DFT results

Formula & Space group & Case & Functional & Remark & Result \\
\hline
Sr-substituted polar orthorhombic HfO$_{2}$ with Sr on 3.12% of cation sites and 1.56% of the O sites vacant to compensate it & - & coherent with the (111) plane of the polar phase at -1% biaxial strain, in its own most stable orientation, one SQS supercell (Hf$_{31}$SrO$_{63}$) & HSE06 on r2SCAN+rVV10 geometries & not checked against measurements & calculated energy gap (counting any defect levels) 5.30 eV \\
MoSe$_{2}$ (3 ML, layer sequence AbA BcB CbC) & - & stacking listed bottom to top, anions in uppercase & rev-vdW-DF2 & not checked against measurements & calculated energy gap 1.01 eV \\
non-polar orthorhombic (Pbcn) HfO2 with Sn on 6.25% of the cation sites and uncompensated vacancies on 3.12% of the O sites & - & stress-free, one quasi-random Hf30Sn2O62 cell & r²SCAN & not checked against measurements & calculated energy gap (counting any defect levels) 3.57 eV \\
polar orthorhombic Hf$_{0.5}$Zr$_{0.5}$O$_{2}$ with Ce substituting for 6.25% of the cations & - & (001)-oriented film at 0% epitaxial strain, biaxial, one Hf$_{15}$Zr$_{15}$Ce$_{2}$O$_{64}$ special quasirandom structure, uniform switching through the t-phase & HSE06 on r2SCAN+rVV10 geometries & - & calculated energy gap (at the transition state) 4.20 eV \\
Pca2_1 HfO$_{2}$:(Y,Ti) with 6.25% Y and 3.12% Ti on the cation sublattice and 1.56% charge-compensating V_O on the O sublattice & - & no applied stress, one SQS realization with cell contents Hf$_{29}$Y$_{2}$TiO$_{63}$ & LDA & not checked against measurements & calculated energy gap (counting any defect levels) 2.70 eV \\
dual cation-doped m-Hf$_{0.5}$Zr$_{0.5}$O$_{2}$ (P21/c) with La on 6.25% and Al on 6.25% of cation sites and charge-compensating vacancies on 3.12% of O sites & - & no applied stress, one SQS realization with cell contents Hf$_{14}$Zr$_{14}$La$_{2}$Al$_{2}$O$_{62}$ & HSE06 on r2SCAN+rVV10 geometries & not checked against measurements & calculated energy gap (counting any defect levels) 5.40 eV \\
orthorhombic Pca2_1 ZrO$_{2}$ doped with Ge on 3.12% of the cation sites, with uncompensated vacancies on 3.12% of the O sites & - & no applied stress, one SQS realization with cell contents Zr$_{31}$GeO$_{62}$ & r²SCAN & not checked against measurements & calculated energy gap (counting any defect levels) 2.09 eV \\
iridium trifluoride & R-3c & - & RPBE//rev-vdW-DF2 & on a k-mesh that can miss the band edges & calculated energy gap 1.19 eV \\
180° DW on (21-30) in wurtzite-type ZnS & - & IDB* inversion domain boundary, kinks every 2½ unit cells, wall step by motion of these kinks, biaxial strain of +2% normal to the c axis & r2SCAN+rVV10 & not checked against measurements; small changes of the gap are unreliable & calculated energy gap (of a single domain, on the supercell's k-mesh) 2.67 eV; calculated energy gap (with the walls, on the supercell's k-mesh) 2.66 eV; ΔE$_{v}$ (relative to single domain) 0.03 eV; conduction band edge relative to a single domain's 0.02 eV \\
magnesium-doped anatase TiO$_{2}$ (16 f.u. cell, 1 Ti → Mg, 1 additional Mg inserted interstitially) & - & most stable arrangement identified, unstressed, Pmm2 (No. 25) & HSE06 on r2SCAN+rVV10 geometries & not checked against measurements & calculated energy gap 3.53 eV \\
B-substituted anatase TiO$_{2}$ with 2 B on the Ti sublattice and 1 vacancy on the O sublattice per 12 f.u. & - & space group P1, fully optimized lattice, most stable atomic arrangement found & DD-PBE0 on r2SCAN+rVV10 geometries & not checked against measurements & calculated energy gap 4.10 eV \\
anatase TiO$_{2}$ co-doped with 1 Al on Ti and 1 Cl on O sites per 8 formula units & - & space group P1, fully optimized lattice, most stable atomic arrangement found & HSE06 on r2SCAN+rVV10 geometries & not checked against measurements & calculated energy gap 3.69 eV \\
5-layer stack of WS2 in AbA BcB CbC BaB AcA stacking & - & stacking listed bottom to top, anions in uppercase & rev-vdW-DF2 & not checked against measurements & calculated energy gap 1.05 eV \\
a bilayer of WSSe (S-W-Se from the bottom) in AbA CbC stacking & - & sites lettered from the bottom, anions in capitals & HSE06 on r2SCAN+rVV10 geometries & not checked against measurements & calculated energy gap 1.45 eV \\
Be-alloyed rock-salt MgO containing 8 Be in place of Mg per 16 formula units & - & space group P1, fully optimized lattice, most stable atomic arrangement found & HSE06 on r2SCAN+rVV10 geometries & not checked against measurements; the rock-salt cell is probably only metastable; the rock-salt cell is far from its ideal form & calculated energy gap 6.21 eV \\
monoclinic P21/c Hf$_{0.25}$Zr$_{0.75}$O$_{2}$ with 6.25% cation-site Sc doping and 1.56% of O sites vacant for charge compensation & - & no applied stress, one SQS realization with cell contents Zr$_{23}$Hf$_{7}$Sc$_{2}$O$_{63}$ & HSE & not checked against measurements & calculated energy gap (counting any defect levels) 5.15 eV \\
tetragonal (P42/nmc) Hf0.5Zr0.5O2 with N on 6.25% of the anion sites and compensating vacancies on 3.12% of the O sites & - & stress-free, one quasi-random Hf16Zr16O58N4 cell & HSE & not checked against measurements; the tetragonal cell is distorted, and is tetragonal only on average & calculated energy gap (counting any defect levels) 4.99 eV \\
180° DW on (21-30) in wurtzite-type AlP & - & IDB* inversion domain boundary, kinks every 2½ unit cells, wall step by motion of these kinks, biaxial strain of +3% normal to the c axis & HSE06 on r2SCAN+rVV10 geometries & not checked against measurements; small changes of the gap are unreliable & calculated energy gap (of a single domain, on the supercell's k-mesh) 2.40 eV; calculated energy gap (with the walls, on the supercell's k-mesh) 2.33 eV; ΔE$_{v}$ (relative to single domain) 0.07 eV; conduction band edge relative to a single domain's 0.00 eV \\
polar orthorhombic (Pca21) ZrO2 with Sc on 6.25% of the cation sites and compensating vacancies on 1.56% of the O sites & - & clamped to the polar phase's (001) plane at +2% biaxial strain, in its own lowest orientation, one quasi-random Zr30Sc2O63 cell & HSE06 on r2SCAN+rVV10 geometries & not checked against measurements & calculated energy gap (counting any defect levels) 4.97 eV \\
polar Pca2₁ HfO$_{2}$ with cation-site fractions of 12.5% Y and 12.5% Nb & - & no applied stress, one SQS realization with cell contents Hf$_{24}$Y$_{4}$Nb$_{4}$O$_{64}$ & HSE & not checked against measurements & calculated energy gap (counting any defect levels) 4.69 eV \\
wurtzite AlN with Zn on 25% of the cation sites and Ta on 12.5% of the cation sites & - & stress-free, one quasi-random Al30Zn12Ta6N48 cell & HSE06 on r2SCAN+rVV10 geometries & this method missed its lab check & calculated energy gap (counting any defect levels) 2.30 eV \\
bilayer van der Waals heterostructure of PtSe$_{2}$ on ZrS$_{2}$ in the antiparallel AbC BaC configuration & - & stacking written from the bottom layer up, anion sites capitalized, lattice mismatch fully accommodated by strain & rev-vdW-DF2 & not checked against measurements & calculated energy gap 0.27 eV \\
Ba-substituted perovskite SrTiO$_{3}$ (1 Ba on Sr sites per 4 formula units) & - & stress-free, space group Pmm2 & LDA & not checked against measurements; a lower form of the perovskite cell exists; its symmetry isn't settled & calculated energy gap 1.88 eV \\
titanium-doped, cation-deficient Al$_{0.75}$Sc$_{0.25}$N, hexagonal BN-like polymorph with planarity enforced, 12.5% dopant and 4.17% compensating vacancies on cation sites & - & no applied stress, one SQS realization with cell contents Al$_{28}$Sc$_{12}$Ti$_{6}$N$_{48}$ & r²SCAN & the same calculation in HSE06 missed its lab check & calculated energy gap (counting any defect levels) 1.60 eV \\